Within DFT-r2SCAN, C in an interstitial position complexed with a vacancy on the Ti sublattice (C_i–V_Ti) in Ti5Si3 [P6_3/mcm] (vacancy on the 6g Ti site) (remark: probably only metastable against splitting into two defects) is found to have a relaxation volume (192-site supercell) of 0.3 Å³, a distance from the defect atom to the nearest Ti atom of 2.11 Å and a distance from the C defect atom to the center of the vacant site of 2.37 Å.